Calculated properties

We ran HISS on a vacancy of Si next to interstitial O in 4H-SiC in P63mc (on the hexagonal site of Si, net spin 0 μB at charge 0 and 1 μB at charge -1) (remark: the same atoms are lower as another defect; the spin is unsure; may be a broken-symmetry spin state) and found that its mass-weighted displacement ΔQ between charge states 0 and -1 is 1.62 amu^½ Å and its largest atom displacement on changing charge state, 0/-1 is 0.33 Å.
When a Ga atom (bonded to 4 O; 2.51 Å from the defect) at interstitial H (charge +1; as a hydroxyl; nearest metals Ga at 2.4 Å, Ga at 2.5 Å, In at 2.5 Å, Ga at 2.6 Å and In at 2.8 Å) in a-InGaO (In:Ga = 1:2) is calculated with DFT-r2SCAN (remark: not checked against measurements; a learned potential made the glass; without the cell's charged background, about 0.2 eV higher per unit of positive charge; with the core hole its sign may differ), the initial-state Ga 1s core-level shift (CLS) from the mean Ga binding energy in the defect-free film is -0.05 eV and the initial-state Ga 1s core-level shift (CLS) from the same atom's binding energy in the pristine structure is 0.15 eV.
We ran DFT-r2SCAN on the F interstitial complexed with substitutional Bi (F_i–Bi_Ge) in germanium (Ge) (ground-state configuration in each charge state) and found that its defect relaxation volume for q = 0 is 25.0 Å^3, its dE_f/dε for biaxial strain in the (001) plane, tension positive, q = 0 is -146 meV/%, its dE_f/dε for uniaxial stress ∥ [110] (ε > 0 in tension, q = 0, min. over orientations) is -76 meV/% and its strain sensitivity of the defect formation energy under [110] uniaxial tensile stress, signed maximum over orientations (q = 0) is -67 meV/%.
We ran optB86b-vdW on r²SCAN geometries on vacancy-mediated Pt diffusion in niobium(III) nitride (NbN) in No. 187 (substitutional on the N site, paired with V_N) (remark: not checked against measurements; activation energies built on it missed their lab check) and found that its barrier to migration parallel to the (001) plane is 3.43 eV, its upper bound on the migration barrier for three-dimensional diffusion is 4.07 eV and its highest transition-state energy among the impurity hops, referenced to the ground-state impurity–vacancy complex is 1.22 eV.
When intact adsorbed MoF6 on bare hexagonal La2O3(0001) (coverage 0.83 per nm²) is calculated with r²SCAN on r²SCAN+rVV10 geometries (remark: partly dissociated, with a bond stretched by over 18%; at best metastable, as a reacted form is lower; a bond of the surface opens), the vacuum level (VL) shift due to the adsorbate, referenced to the adsorbate-free surface is 1.29 eV.
When a C atom (bonded to O and Co; C-O 1.14 Å, C-Co 1.78 Å; one of 3 alike) of intact adsorbed dicobalt hexacarbonyl tert-butylacetylene on bare alpha-Al2O3 (0001) (θ = 0.73 nm⁻²) is calculated with r²SCAN ΔSCF on r²SCAN+rVV10 geometries (remark: not checked against measurements; a bond of the surface opens; less sure, as electrons probably drifted into a level that the hole pulls down), the core-level C 1s binding-energy shift (relative to C bonded to O and Co in gaseous CCTBA, a mean over 6 such atoms) is -0.08 eV and the final-state (screening) part of the C 1s shift (relative to C bonded to O and Co in gaseous CCTBA, a mean over 6 such atoms) is -0.89 eV.
When a Nb substitutional on Hf complexed with a C substitutional on O (Nb_Hf–C_O) in monoclinic hafnium(IV) oxide in No. 14 (charge -2, spin 1/2, on the O site with 4 Hf at a mean 2.20 Å, about C1 symmetry, nucleus: O with 3 Hf at 2.12 to 2.22 Å and 1 Nb at 2.22 Å, 2.22 Å from the atom with the most spin) is calculated with DD-PBE0 on HSE06 geometries, the ¹⁷O isotropic hyperfine coupling constant is -3.12 MHz, the axial component of the ¹⁷O hyperfine tensor, (A∥ − A_iso)/2 is -3.88 MHz, the ¹⁷O quadrupole coupling constant is -0.89 MHz and the net unpaired spin inside the atomic Voronoi polyhedron is 0.035 electrons.
We ran DLPNO-CCSD(T)/CBS//B3LYP-D4 plus ωB97M-V/SMD solvation on the SiF3-N(SiH3)2 + H3O⁺ acid hydrolysis reaction in water (Si–N cleavage, silicon nitride cluster model) (1 additional explicit water molecule(s), etchant 1 mol/L, associative pathway) (remark: this method missed its lab check; with so few waters the barrier may be far off; ωB97M-V's Si-N barriers are far below those from measured etch rates) and found that its activation free energy at 25 °C (largest rise from the reactants or any earlier minimum) is 93.4 kJ mol⁻¹ and its log10(k_Eyring/s⁻¹) per bond at 25 °C with 1 mol/L etchant is -3.6.